{"compound": "L10 AuCu", "space_group": "P4/mmm", "system": "Ag substituting for Au, 6.25% Ag", "method": "LDA (VWN)", "electronic density of states near the Fermi level (within about 0.4 eV) [states/eV per atom]": 0.281}
{"compound": "hR6-calcium disilicide", "system": "neutral point defect V_Si (site 1 of 2), supercell size: 24 atoms", "method": "DFT (r2SCAN)", "remark": "doubtful", "electronic density of states near the Fermi level (within about 0.4 eV) [states/eV per atom]": 0.194}